DFT results

Q: What does r2SCAN+U give for Mg2 Mn1 O4 [P4<sub>1</sub>22, #91] (evaluated at temperature T = 600 K)?
A: The intragrain lattice thermal conductivity along a for a grain size of 100 nm is 7.1 W/(m K), the b-axis lattice thermal conductivity of a single 100 nm grain is 7.1 W/(m K) and the lattice contribution to the thermal conductivity along c within one grain of size 100 nm is 7.6 W/(m K).

Task: estimate the r²SCAN result for strontium stannate (SrSnO<sub>3</sub>) [R-3c, #167].
Answer: heat of formation -2.5 eV per atom